Computed values

r²SCAN+rVV10 gives TlNpBr6 in R-3 a Np magnetic moment of 2.39 μ_B and a Br magnetic moment of -0.08 μ_B.